According to LDA, ordered Rb0.5K0.5Cl (Fm-3m) has a calculated smallest direct gap of 5.231 eV.
At the r2SCAN level, ordered Mg0.6Zn0.4O (I4/mmm) (at 6 GPa) shows a calculated smallest direct gap of 4.150 eV.